Calculated properties

Task: estimate the r²SCAN result for Ca2PdCu3Sb4 (space group P-4m2).
Answer: Pd 4d orbital occupancy per atom 9.5, occupied Pd 4d band centre relative to EF -3.14 eV, Cu 3d orbital occupancy per atom 9.8, occupied Cu 3d band centre relative to EF -3.35 eV, Sb 5s orbital occupancy per atom 1.7 and occupied Sb 5s band centre relative to EF -9.70 eV